Relaxed structures from a DFT study of Ru substituting for Al at the coincidence interface of Al-terminated θ-CuAl2(001) with O-terminated α-quartz SiO2(0001)

They can include metastable forms and reference structures, such as a clean host or a free molecule. Learned potentials proposed many of the starting structures, and made any amorphous part.

A periodic cell (Al59Cu30O60RuSi25), relaxed in r2SCAN with the first 33 atoms held:
175
Lattice="6.0007 6.0007 0 -12.0015 6.0007 0 0.1169 0.6609 22.6178" pbc="T T T"
Al 0.619 3.66 0.053
Al -5.55 5.508 0.087
Al 3.239 3.536 0.199
Al -7.924 4.222 0.271
Cu -5.971 8.107 0.367
Cu 0.267 1.267 0.821
Al 4.254 6.035 0.824
Al -0.19 6.169 0.822
Cu -5.81 2.96 0.87
Al -7.875 6.956 1.012
Cu -3.74 4.125 1.244
Al -4.161 9.247 1.242
Si 0.973 8.276 19.82
Si -8.948 5.575 20.029
Si -3.844 6.82 20.084
Si -0.735 3.488 20.204
Si -7.188 10.127 20.227
O -0.461 8.734 20.315
O -10.153 6.341 20.795
O -2.442 6.659 20.939
O -5.091 6.608 21.023
O 2.003 7.923 21.016
O -8.457 9.69 21.11
O -2.273 10.514 21.092
O 0.512 3.317 21.195
O -2.027 3.926 21.155
Al -1.923 8.589 21.187
O -5.868 10.186 21.176
Cu -9.641 8.009 22.038
Al -5.25 11.638 22.083
Al -3.192 2.905 22.272
Al -2.028 5.475 22.258
Cu 2.129 6.307 22.436
Cu -1.999 7.808 1.078
Cu -9.87 5.679 1.411
Cu -1.151 3.583 1.746
Cu -4.19 6.75 1.747
Cu 1.938 7.021 1.823
Cu -7.177 9.682 1.978
Al -2.226 5.654 2.867
Al 0.829 4.792 3.006
Al -5.179 4.765 3.093
Al -6.121 7.688 3.102
Al -0.208 7.704 3.112
Al -0.274 1.636 3.16
Al 2.727 2.862 3.244
Al -3.188 2.828 3.262
Al -8.079 5.748 3.293
Al -2.993 8.561 3.317
Al 3.793 5.638 3.35
Al -5.039 10.493 3.396
Cu -7.08 3.724 4.198
Cu -1.113 3.733 4.247
Cu -10.193 6.693 4.16
Cu -4.138 6.687 4.328
Cu 1.82 6.729 4.309
Cu -7.145 9.674 4.441
Al -2.093 1.667 5.517
Al 0.919 2.689 5.491
Al -5.05 2.795 5.472
Al -3.137 4.697 5.465
Al -0.174 5.739 5.474
Al -6.162 5.791 5.454
Al -2.053 7.592 5.54
Al -8.153 7.654 5.522
Al -3.186 10.605 5.507
Al -5.111 8.712 5.619
Al -6.219 11.764 5.557
Al 2.751 4.61 5.651
Cu -1.099 3.702 6.64
Cu -1.109 9.706 6.553
Cu -10.129 6.632 6.681
Cu -4.109 6.726 6.769
Cu 1.879 6.7 6.766
Cu -7.209 9.674 6.871
Al -7.93 5.79 7.684
Al -0.184 7.592 7.738
Al -3.178 2.79 7.801
Al -5.044 4.732 7.778
Al -0.073 1.573 7.934
Al 0.899 4.668 7.915
Al -3.108 8.733 7.95
Al -5.155 10.57 7.863
Al -2.175 5.606 7.967
Al 3.876 5.758 8.005
Al -9.231 8.622 8.034
Al -6.072 7.768 8.078
Cu -0.929 9.702 8.841
Cu -1.152 3.562 8.991
Cu -9.998 6.309 9.095
Cu -4.152 6.743 9.343
Cu 1.904 6.934 9.269
Cu -7.217 9.735 9.428
Ru -1.736 7.369 9.609
Al -7.947 7.276 10.069
Al -2.545 10.569 10.208
Al -5.946 5.375 10.28
Al 0.651 3.895 10.482
Al 0.294 8.417 10.485
Al -2.494 2.417 10.585
Al -5.508 11.025 10.596
Al -1.745 5.225 10.807
Al 3.324 5.542 10.757
Al -5.561 8.08 10.934
Al -10.425 7.661 11.031
O -5.373 3.957 11.523
O -4.827 9.644 11.639
O -2.796 3.914 11.736
O 4.117 7.072 11.713
O -0.221 4.906 11.817
O -8.781 7.561 11.759
O -11.427 6.376 11.911
O -2.355 10.161 11.904
O 2.291 5.24 12.143
O -6.29 7.681 12.512
Si -4.169 4.146 12.619
Si -0.719 0.783 12.841
Si -3.586 9.624 12.751
Si 0.906 5.368 12.92
Si -7.788 7.763 13.046
O -4.261 5.633 13.204
O -3.407 8.119 13.313
O 0.477 6.825 13.512
O -0.417 2.107 13.677
O -8.159 9.189 13.711
O -4.234 3.055 13.797
O 5.009 5.527 13.787
O -3.906 10.635 13.969
O 0.954 4.313 14.144
O -8.129 6.637 14.134
Si -3.803 6.829 14.196
Si 1.039 7.868 14.631
Si -7.456 10.257 14.681
Si 0.026 3.183 14.809
Si -8.921 5.495 14.924
O -2.492 6.285 14.974
O -1.302 3.907 15.346
O -4.962 7.185 15.261
O -6.233 9.52 15.443
O -7.81 4.5 15.515
O 2.119 7.071 15.517
O -0.11 8.501 15.575
O 3.52 4.802 15.778
O 0.84 2.44 15.969
Si -2.002 5.18 16.051
O -9.856 6.137 16.059
Si -5.656 8.249 16.263
Si 2.709 5.96 16.538
Si -0.893 9.604 16.474
O -3.274 4.527 16.791
Si -10.493 7.331 16.932
O -0.972 5.949 17.025
O -6.831 7.463 17.061
O -5.847 4.558 17.253
O 1.523 5.171 17.31
O -4.535 8.807 17.284
O 3.715 6.782 17.49
O -1.907 8.9 17.539
O -9.316 8.025 17.807
Si -4.386 4.639 17.945
O -11.655 6.699 17.853
Si 0.213 5.706 18.105
Si -3.33 9.219 18.242
Si -7.793 7.798 18.334
Si 4.905 6.807 18.577
O -4.062 6.052 18.685
O -3.453 10.746 18.723
O 0.726 7.046 18.801
O -4.256 3.448 18.998
O -7.101 9.105 18.973
O -0.393 4.668 19.163
O -1.164 2.187 19.389
O -7.848 6.625 19.455
O 4.661 5.615 19.615
O -3.415 8.389 19.679

A periodic cell (Al59Cu30O60RuSi25), relaxed in r2SCAN with the first 33 atoms held:
175
Lattice="6.0007 6.0007 0 -12.0015 6.0007 0 0.1169 0.6609 22.6178" pbc="T T T"
Al 0.619 3.66 0.053
Al -5.55 5.508 0.087
Al 3.239 3.536 0.199
Al -7.924 4.222 0.271
Cu -5.971 8.107 0.367
Cu 0.267 1.267 0.821
Al 4.254 6.035 0.824
Al -0.19 6.169 0.822
Cu -5.81 2.96 0.87
Al -7.875 6.956 1.012
Cu -3.74 4.125 1.244
Al -4.161 9.247 1.242
Si 0.973 8.276 19.82
Si -8.948 5.575 20.029
Si -3.844 6.82 20.084
Si -0.735 3.488 20.204
Si -7.188 10.127 20.227
O -0.461 8.734 20.315
O -10.153 6.341 20.795
O -2.442 6.659 20.939
O -5.091 6.608 21.023
O 2.003 7.923 21.016
O -8.457 9.69 21.11
O -2.273 10.514 21.092
O 0.512 3.317 21.195
O -2.027 3.926 21.155
Al -1.923 8.589 21.187
O -5.868 10.186 21.176
Cu -9.641 8.009 22.038
Al -5.25 11.638 22.083
Al -3.192 2.905 22.272
Al -2.028 5.475 22.258
Cu 2.129 6.307 22.436
Cu -2.006 7.796 1.083
Cu -9.88 5.692 1.44
Cu -1.171 3.599 1.721
Cu -4.211 6.754 1.763
Cu 1.949 7.012 1.82
Cu -7.157 9.702 1.971
Al -2.248 5.667 2.859
Al 0.863 4.753 2.983
Al -0.265 1.658 3.132
Al -5.193 4.756 3.096
Al -6.136 7.703 3.113
Al -0.202 7.681 3.114
Al 2.756 2.849 3.207
Al -3.212 2.822 3.267
Al -8.037 5.719 3.276
Al -3.026 8.545 3.338
Al 3.854 5.667 3.368
Al -5.052 10.489 3.392
Cu -10.162 6.688 4.082
Cu -7.088 3.683 4.208
Cu -1.143 3.749 4.202
Cu 1.856 6.718 4.293
Cu -4.178 6.686 4.355
Cu -7.149 9.684 4.459
Al -3.199 4.7 5.441
Al -0.177 5.722 5.389
Al -2.044 1.677 5.519
Al 0.839 2.628 5.501
Al -5.05 2.733 5.468
Al -6.162 5.716 5.478
Al -8.152 7.611 5.479
Al -3.155 10.55 5.463
Al -6.188 11.82 5.488
Al 2.709 4.564 5.601
Al -2.095 7.554 5.571
Al -5.158 8.732 5.646
Cu -1.231 3.789 6.611
Cu -10.048 6.514 6.618
Cu -1.092 9.628 6.567
Cu 1.852 6.648 6.728
Cu -4.196 6.706 6.807
Cu -7.334 9.583 6.893
Ru -0.284 1.475 7.49
Al 0.81 4.595 7.736
Al -7.89 5.75 7.653
Al -0.221 7.493 7.731
Al -4.908 4.496 7.799
Al -3.145 8.748 7.927
Al -5.435 10.78 7.891
Al -2.915 2.456 7.984
Al -2.215 5.694 7.959
Al 3.936 5.775 7.966
Al -9.434 8.515 8.004
Al -6.11 7.789 8.101
Cu -0.943 9.551 8.861
Cu -1.136 3.727 9.02
Cu -10.003 6.276 9.067
Cu 1.841 6.529 9.219
Cu -4.125 6.837 9.337
Cu -7.267 9.726 9.448
Al -8.496 4.699 10.144
Al -7.987 7.285 10.057
Al -5.912 5.365 10.223
Al 0.759 8.552 10.152
Al 0.806 4.184 10.366
Al -2.067 7.908 10.385
Al -2.363 2.538 10.642
Al -5.54 11.094 10.598
Al 1.554 1.816 10.911
Al -1.655 5.321 10.871
Al 3.337 5.521 10.855
Al -5.596 8.157 10.86
O -5.252 3.965 11.442
O -2.447 9.504 11.561
O 4.133 7.138 11.701
O -4.949 9.718 11.705
O -2.688 4.019 11.827
O -0.098 5.033 11.804
O -11.419 6.511 11.833
O -8.837 7.63 11.751
O 2.406 5.391 12.348
O -6.323 7.654 12.405
Si -4.128 4.177 12.615
Si -3.634 9.542 12.678
Si -0.682 0.87 12.815
Si 0.957 5.452 12.989
Si -7.791 7.862 12.988
O -4.326 5.649 13.218
O -3.537 8.146 13.447
O -0.413 2.219 13.616
O 0.435 6.879 13.578
O -8.071 9.334 13.589
O -3.61 10.787 13.68
O -4.213 3.084 13.789
O 5.136 5.631 13.812
O 0.947 4.376 14.197
O -8.079 6.835 14.194
Si -3.871 6.796 14.258
Si -7.397 10.339 14.641
Si 1.053 7.923 14.652
Si 0.025 3.221 14.812
Si -8.831 5.59 14.854
O -2.528 6.269 14.987
O -5.023 7.125 15.33
O -1.308 3.906 15.385
O -6.2 9.532 15.394
O -7.75 4.588 15.48
O 2.14 7.12 15.523
O -0.081 8.572 15.603
O 3.554 4.851 15.736
O 0.832 2.411 15.931
O -9.894 6.097 15.952
Si -2.021 5.178 16.073
Si -5.693 8.259 16.268
Si 2.711 5.978 16.52
Si -0.896 9.664 16.476
O -3.303 4.521 16.791
Si -10.516 7.279 16.875
O -0.999 5.963 17.043
O -6.886 7.494 17.048
O -5.877 4.6 17.307
O 1.507 5.181 17.265
O -4.577 8.815 17.297
O 3.69 6.775 17.515
O -1.95 8.943 17.485
O -11.683 6.645 17.789
O -9.356 7.962 17.78
Si -4.398 4.647 17.959
Si 0.212 5.709 18.097
Si -3.356 9.229 18.235
Si -7.834 7.8 18.331
Si 4.907 6.798 18.568
O -4.051 6.059 18.684
O -3.468 10.755 18.723
O 0.733 7.046 18.797
O -4.258 3.452 19.003
O -7.15 9.117 18.958
O -0.382 4.668 19.16
O -1.129 2.187 19.367
O -7.853 6.63 19.455
O 4.677 5.621 19.625
O -3.41 8.389 19.667

A periodic cell (Al59Cu30O60RuSi25), relaxed in r2SCAN with the first 33 atoms held:
175
Lattice="6.0007 6.0007 0 -12.0015 6.0007 0 0.1169 0.6609 22.6178" pbc="T T T"
Al 0.619 3.66 0.053
Al -5.55 5.508 0.087
Al 3.239 3.536 0.199
Al -7.924 4.222 0.271
Cu -5.971 8.107 0.367
Cu 0.267 1.267 0.821
Al 4.254 6.035 0.824
Al -0.19 6.169 0.822
Cu -5.81 2.96 0.87
Al -7.875 6.956 1.012
Cu -3.74 4.125 1.244
Al -4.161 9.247 1.242
Si 0.973 8.276 19.82
Si -8.948 5.575 20.029
Si -3.844 6.82 20.084
Si -0.735 3.488 20.204
Si -7.188 10.127 20.227
O -0.461 8.734 20.315
O -10.153 6.341 20.795
O -2.442 6.659 20.939
O -5.091 6.608 21.023
O 2.003 7.923 21.016
O -8.457 9.69 21.11
O -2.273 10.514 21.092
O 0.512 3.317 21.195
O -2.027 3.926 21.155
Al -1.923 8.589 21.187
O -5.868 10.186 21.176
Cu -9.641 8.009 22.038
Al -5.25 11.638 22.083
Al -3.192 2.905 22.272
Al -2.028 5.475 22.258
Cu 2.129 6.307 22.436
Cu -2.01 7.809 1.089
Cu -9.869 5.682 1.423
Cu -1.13 3.616 1.756
Cu -4.179 6.727 1.764
Cu 1.957 7.066 1.797
Cu -7.139 9.678 1.933
Al -2.215 5.644 2.918
Al 0.874 4.782 2.98
Al -5.214 4.749 3.067
Al -6.118 7.661 3.091
Al -0.206 7.666 3.083
Al -0.279 1.623 3.16
Al 2.768 2.845 3.18
Al -3.135 2.862 3.265
Al 3.839 5.62 3.316
Al -8.041 5.72 3.27
Al -3.057 8.514 3.359
Al -5.043 10.491 3.365
Cu -10.162 6.686 4.093
Cu 1.876 6.745 4.231
Cu -1.101 9.673 4.171
Cu -1.066 3.722 4.296
Cu -4.153 6.603 4.375
Cu -7.129 9.643 4.385
Al -5.061 2.803 5.33
Al 0.991 2.692 5.428
Al -0.096 5.731 5.398
Al -3.195 10.566 5.45
Al -1.99 1.712 5.526
Al -3.089 4.623 5.55
Al -6.169 5.687 5.498
Al -8.121 7.618 5.459
Al -6.202 11.743 5.477
Al 2.781 4.665 5.58
Al -2.113 7.482 5.551
Al -5.108 8.65 5.562
Cu -1.126 9.614 6.542
Cu -10.122 6.638 6.627
Cu 1.973 6.84 6.593
Cu -0.893 3.729 6.786
Cu -7.228 9.701 6.769
Cu -4.191 6.573 6.854
Al -8.045 5.702 7.619
Al -0.277 7.515 7.589
Al -3.179 8.733 7.805
Al -5.203 10.582 7.827
Al -0.009 1.482 7.91
Al -4.757 3.903 7.886
Al 0.975 5.002 7.852
Al -6.243 7.72 7.912
Al -9.244 8.656 8.001
Al -2.255 5.523 8.056
Al 3.763 5.733 8.243
Al -2.389 2.576 8.257
Cu -1.053 9.572 8.858
Cu -10.082 6.343 9.085
Ru 1.809 7.253 9.102
Cu -7.204 9.644 9.215
Cu -4.217 6.987 9.293
Cu -0.335 3.603 9.441
Al -6.136 5.634 9.639
Cu -0.673 6.308 9.715
Al -8.552 4.825 10.19
Al -8.224 7.495 10.277
Al 1.609 5.255 10.4
Al -2.356 8.006 10.36
Al -5.725 11.096 10.546
Al 0.301 8.485 10.558
Al 1.007 1.932 10.705
Al -5.728 8.298 10.722
Al -2.86 2.078 10.952
Al -1.551 4.723 11.237
O -2.662 9.562 11.529
O 0.157 0.552 11.669
O -3.046 3.822 11.696
O -9.453 8.038 11.727
O -5.17 9.721 11.804
O -5.593 3.551 11.949
O -7.028 7.747 11.878
O 1.725 5.059 12.092
O 3.775 7.288 12.366
Si -4.313 4.067 12.748
Si -3.798 9.536 12.703
O -0.864 4.993 12.778
Si -8.276 8.084 12.876
Si -0.81 0.924 12.978
Si 0.626 5.402 13.205
O -4.398 5.63 13.16
O -3.651 8.102 13.406
O 0.582 6.98 13.604
O -8.166 9.51 13.577
O -0.081 2.189 13.674
O -3.701 10.745 13.737
O 5.238 5.671 13.991
O -8.367 6.949 14.014
O -4.085 3.2 14.093
Si -3.9 6.728 14.237
O 1.002 4.485 14.505
Si -7.399 10.371 14.704
Si -8.888 5.648 14.814
Si 1.097 7.972 14.763
Si 0.087 3.222 14.919
O -2.564 6.206 14.971
O -5.042 7.069 15.328
O -1.334 3.792 15.418
O -7.678 4.761 15.397
O -6.241 9.438 15.353
O -0.138 8.61 15.603
O 2.067 7.109 15.702
O 3.58 4.838 15.839
Si -2.018 5.111 16.047
O -9.881 6.109 15.992
O 0.821 2.427 16.1
Si -5.71 8.206 16.264
Si -0.915 9.76 16.421
Si 2.704 5.949 16.616
O -3.292 4.507 16.82
O -0.955 5.906 16.983
Si -10.512 7.253 16.956
O -6.907 7.462 17.057
O -5.881 4.635 17.303
O -4.616 8.803 17.296
O 1.552 5.123 17.405
O -2.012 9.052 17.396
O 3.706 6.777 17.563
O -11.662 6.567 17.854
O -9.354 7.925 17.869
Si -4.404 4.651 17.961
Si 0.204 5.698 18.105
Si -3.388 9.248 18.215
Si -7.818 7.781 18.362
Si 4.922 6.783 18.601
O -4.059 6.063 18.687
O -3.504 10.764 18.736
O 0.699 7.059 18.788
O -4.271 3.463 19.015
O -7.132 9.108 18.968
O -0.434 4.699 19.188
O -1.097 2.182 19.376
O -7.819 6.607 19.484
O -3.396 8.385 19.642
O 4.655 5.628 19.672

A periodic cell (Al60Cu30O60Si25), relaxed in r2SCAN with the first 33 atoms held:
175
Lattice="6.0007 6.0007 0 -12.0015 6.0007 0 0.1169 0.6609 22.6178" pbc="T T T"
Al 0.619 3.66 0.053
Al -5.55 5.508 0.087
Al 3.239 3.536 0.199
Al -7.924 4.222 0.271
Cu -5.971 8.107 0.367
Cu 0.267 1.267 0.821
Al 4.254 6.035 0.824
Al -0.19 6.169 0.822
Cu -5.81 2.96 0.87
Al -7.875 6.956 1.012
Cu -3.74 4.125 1.244
Al -4.161 9.247 1.242
Si 0.973 8.276 19.82
Si -8.948 5.575 20.029
Si -3.844 6.82 20.084
Si -0.735 3.488 20.204
Si -7.188 10.127 20.227
O -0.461 8.734 20.315
O -10.153 6.341 20.795
O -2.442 6.659 20.939
O -5.091 6.608 21.023
O 2.003 7.923 21.016
O -8.457 9.69 21.11
O -2.273 10.514 21.092
O 0.512 3.317 21.195
O -2.027 3.926 21.155
Al -1.923 8.589 21.187
O -5.868 10.186 21.176
Cu -9.641 8.009 22.038
Al -5.25 11.638 22.083
Al -3.192 2.905 22.272
Al -2.028 5.475 22.258
Cu 2.129 6.307 22.436
Cu -2.007 7.812 1.082
Cu -9.871 5.68 1.416
Cu -1.141 3.597 1.756
Cu -4.189 6.737 1.76
Cu 1.944 7.041 1.821
Cu -7.155 9.684 1.948
Al -2.226 5.639 2.89
Al 0.837 4.803 3.009
Al -5.214 4.77 3.071
Al -6.129 7.667 3.099
Al -0.198 7.689 3.102
Al -0.29 1.631 3.162
Al 2.734 2.839 3.175
Al -3.174 2.85 3.279
Al 3.784 5.625 3.334
Al -8.075 5.724 3.284
Al -3.013 8.534 3.331
Al -5.052 10.491 3.377
Cu -10.198 6.698 4.139
Cu -7.089 3.691 4.2
Cu -1.095 3.726 4.298
Cu 1.836 6.744 4.314
Cu -4.153 6.644 4.355
Cu -7.16 9.644 4.399
Al -5.035 2.817 5.439
Al -2.081 1.693 5.543
Al 0.934 2.701 5.481
Al -3.09 4.674 5.543
Al -6.159 5.72 5.502
Al -0.126 5.695 5.497
Al -2.118 7.524 5.542
Al -8.149 7.616 5.486
Al -3.217 10.585 5.468
Al -6.24 11.749 5.506
Al 2.736 4.645 5.635
Al -5.14 8.67 5.588
Cu -1.144 9.662 6.556
Cu -10.165 6.646 6.656
Cu -1.02 3.683 6.784
Cu -4.178 6.66 6.822
Cu 1.898 6.771 6.792
Cu -7.241 9.661 6.795
Al -0.342 7.564 7.549
Al -8.067 5.725 7.649
Al -4.97 4.466 7.832
Al -3.251 8.781 7.818
Al -0.128 1.525 7.908
Al -5.232 10.586 7.857
Al -2.92 2.769 7.963
Al 0.858 4.731 8.015
Al 3.898 5.733 7.974
Al -6.281 7.709 7.965
Al -9.28 8.649 7.997
Al -2.276 5.518 8.102
Cu -1.1 9.589 8.872
Cu -10.143 6.373 9.082
Cu -4.297 6.898 9.294
Al 1.763 6.924 9.3
Cu -7.306 9.69 9.294
Cu -0.837 3.418 9.385
Cu -0.665 6.48 9.675
Al -6.283 5.654 9.848
Al -8.687 4.792 10.161
Al 2.623 4.655 10.273
Al -8.313 7.492 10.297
Al -2.446 7.994 10.341
Al 0.212 8.6 10.561
Al -5.73 11.074 10.566
Al 0.9 1.92 10.663
Al -5.788 8.29 10.721
Al -2.572 2.355 10.827
Al -1.598 4.907 11.159
O -2.719 9.527 11.519
O 0.122 0.521 11.665
O -3.059 3.96 11.697
O 1.897 5.009 11.818
O -9.543 8.036 11.756
O -5.216 9.695 11.825
O -7.107 7.768 11.872
O -5.603 3.584 11.98
O 3.757 7.361 12.241
O -0.692 4.99 12.597
Si -3.836 9.519 12.713
Si -4.312 4.093 12.77
Si -0.875 0.939 12.934
Si -8.344 8.074 12.89
Si 0.822 5.359 12.965
O -4.453 5.639 13.218
O 0.788 6.926 13.444
O -3.666 8.098 13.426
O -0.132 2.188 13.632
O -8.206 9.492 13.601
O -3.732 10.738 13.734
O 5.118 5.692 13.958
O -8.392 6.93 14.016
O -4.046 3.19 14.083
O 1.149 4.423 14.277
Si -3.913 6.736 14.269
Si 1.13 7.919 14.672
Si -7.43 10.371 14.707
Si 0.173 3.255 14.816
Si -8.894 5.62 14.811
O -2.556 6.212 14.96
O -7.669 4.724 15.349
O -6.241 9.455 15.333
O -1.195 3.9 15.373
O -5.035 7.082 15.369
O -0.163 8.539 15.464
O 2.056 7.081 15.678
O 3.587 4.823 15.881
O 0.925 2.446 15.984
Si -1.967 5.145 16.041
O -9.863 6.079 16.009
Si -5.716 8.235 16.272
Si -0.888 9.698 16.34
Si 2.69 5.942 16.619
O -3.205 4.489 16.834
Si -10.502 7.273 16.911
O -0.958 5.973 17.001
O -6.915 7.483 17.053
O -5.809 4.553 17.192
O -4.614 8.837 17.29
O 1.521 5.112 17.378
O -1.991 9.04 17.353
O 3.658 6.787 17.584
O -11.701 6.629 17.776
Si -4.367 4.629 17.931
O -9.366 7.927 17.865
Si 0.198 5.704 18.11
Si -3.36 9.248 18.193
Si -7.83 7.786 18.361
Si 4.909 6.795 18.583
O -4.076 6.045 18.687
O -3.479 10.759 18.729
O 0.718 7.045 18.805
O -4.268 3.452 19.002
O -7.139 9.108 18.969
O -0.443 4.692 19.176
O -1.103 2.179 19.383
O -7.824 6.613 19.482
O 4.687 5.623 19.646
O -3.381 8.374 19.616

A slab (Al59Cu30O60RuSi25, net moment 1.7 μB), relaxed in r2SCAN with the first 33 atoms held:
175
Lattice="6.0007 6.0007 0 -12.0015 6.0007 0 0 0 34.44" pbc="T T F"
Si 0.973 8.276 14.96
Si -8.948 5.575 15.169
Si -3.844 6.82 15.224
Si -0.735 3.488 15.343
Si -7.188 10.127 15.366
O -0.461 8.734 15.455
O -10.153 6.341 15.935
O -2.442 6.659 16.078
O 3.544 3.689 16.25
O -8.274 4.513 16.232
O -5.091 6.608 16.162
O 2.003 7.923 16.155
O 0.512 3.317 16.334
O -2.027 3.926 16.295
Al -1.923 8.589 16.326
O -5.868 10.186 16.315
Al -11.251 5.637 17.222
Cu -9.641 8.009 17.177
Al -3.192 2.905 17.411
Al -2.028 5.475 17.397
Cu 2.129 6.307 17.576
Al 0.736 4.32 17.81
Al -5.433 6.169 17.845
Al 3.356 4.197 17.956
Al -7.807 4.883 18.028
Cu -5.854 8.768 18.124
Cu 0.384 1.928 18.578
Cu -5.693 3.621 18.627
Al 4.371 6.695 18.581
Al -0.073 6.829 18.58
Al -7.758 7.617 18.769
Cu -3.624 4.786 19.001
Al -4.044 9.908 18.999
O -8.612 7.802 6.537
O -3.505 9.715 6.5
O -0.245 0.689 6.578
O -3.263 3.975 6.571
O 1.543 5.703 6.677
O -10.894 6.519 7.42
O -6.269 7.829 7.605
O -2.166 4.125 7.747
O 2.667 5.831 7.825
Si -4.077 9.252 7.904
Si -7.91 7.767 7.986
Si -3.747 4.03 8.114
O -5.754 9.1 8.079
Si -0.337 0.579 8.188
Si 1.138 5.422 8.217
O -3.461 7.804 8.328
O -4.451 5.329 8.74
O -4.343 2.747 8.842
O 0.853 3.964 8.792
O -8.238 6.418 8.813
O 5.197 5.302 8.986
O -8.241 8.997 8.995
O -0.688 1.845 9.104
O 0.287 6.515 9.056
O -3.822 10.293 9.146
Si -3.896 6.704 9.4
Si -0.032 3.112 9.839
Si -7.515 10.151 9.838
Si -8.954 5.436 9.857
Si 0.896 7.78 9.876
O -2.595 6.332 10.292
O -1.214 4.038 10.404
O -5.057 7.264 10.377
O 3.326 4.897 10.692
O -0.261 8.588 10.651
O -7.797 4.748 10.752
O -9.934 6.253 10.874
O 1.949 7.183 10.941
O -6.458 9.519 10.896
O 0.879 2.593 11.074
Si -1.938 5.209 11.224
Si -5.687 8.237 11.476
Si -6.908 3.724 11.588
Si 2.694 5.965 11.696
Si -10.466 7.372 11.903
O -3.105 4.444 12.047
O -0.881 5.971 12.18
O -5.739 4.554 12.347
O -6.723 7.332 12.34
O -4.511 8.784 12.453
O 1.609 5.117 12.574
O 3.807 6.694 12.605
O -1.876 9.013 12.704
O -9.252 7.946 12.83
O 0.416 0.738 12.906
Si -4.313 4.62 13.086
Si 0.268 5.689 13.272
Si -3.317 9.238 13.384
Si -7.78 7.762 13.475
Si -1.005 0.797 13.673
O -4.025 6.045 13.835
O -9.486 4.76 13.882
O 0.761 7.035 13.976
O -7.145 9.104 14.12
O -4.253 3.469 14.194
O -0.401 4.703 14.353
O -1.113 2.177 14.514
O -7.861 6.65 14.663
O 4.763 5.63 14.765
O -3.392 8.397 14.84
Cu -1.886 8.472 18.877
Cu -9.757 6.352 19.208
Cu -1.037 4.273 19.511
Cu -4.096 7.4 19.522
Cu 2.032 7.698 19.588
Cu -7.015 10.365 19.692
Al -2.134 6.306 20.616
Al -5.14 5.413 20.828
Al 0.927 5.461 20.771
Al -0.203 2.308 20.898
Al 2.858 3.521 20.906
Al -6.018 8.345 20.855
Al -0.111 8.394 20.882
Al -3.1 3.504 21.036
Al 3.898 6.324 21.078
Al -7.967 6.383 21.087
Al -2.886 9.201 21.117
Al -4.867 11.143 21.168
Cu -10.098 7.386 21.876
Cu -1.026 4.416 22.02
Cu -6.986 4.371 22.064
Cu -4.055 7.295 22.065
Cu 1.902 7.407 22.058
Cu -7.007 10.332 22.107
Al -0.118 0.434 23.247
Al 0.994 3.411 23.189
Al -3.05 5.342 23.247
Al -8.059 8.319 23.214
Al -2.025 2.35 23.297
Al -4.994 3.441 23.301
Al 2.845 5.304 23.32
Al -6.108 6.425 23.295
Al -0.137 6.46 23.256
Al -4.935 9.347 23.341
Al -9.068 5.231 23.355
Al -2.066 8.379 23.497
Cu -10.074 7.379 24.38
Cu -6.973 4.414 24.505
Cu -1.032 4.388 24.453
Cu -4.101 7.277 24.487
Cu 1.934 7.375 24.481
Cu -7.091 10.356 24.459
Ru -3.266 9.563 25.541
Al -0.091 2.313 25.578
Al 2.869 3.395 25.599
Al -8.074 6.376 25.612
Al -2.04 6.439 25.624
Al 3.999 6.406 25.626
Al -6.059 8.367 25.635
Al -0.131 8.358 25.644
Al -4.987 11.3 25.583
Al -3.064 3.4 25.679
Al -4.981 5.29 25.688
Al 0.985 5.335 25.677
Cu -1.042 4.363 26.94
Cu -4.147 7.316 26.946
Cu -10.072 7.361 26.862
Cu -7.069 10.362 26.891
Cu -7.01 4.451 26.953
Cu 1.957 7.365 26.968
Al -2.152 8.453 27.681
Al -1.816 2.153 27.844
Al -9.133 5.262 27.838
Al -0.268 6.58 27.831
Al -4.948 9.454 27.836
Al 1.024 3.411 27.88
Al -4.957 3.465 27.905
Al -3.11 5.296 27.904
Al 2.862 5.257 27.878
Al -6.329 6.624 27.86
Al 0.039 0.26 27.96
Al -8.189 8.47 28.01
